Compound & Symmetry & Case & Functional & V/N [A^3/atom] \\
\hline
Gd3CsNa2S6 & C2/m & - & r2SCAN & 26.4 \\
BaGeAs$_2$O$_8$ & C2/m & +1% biaxial strain in the (001) plane & PBEsol & 14.1 \\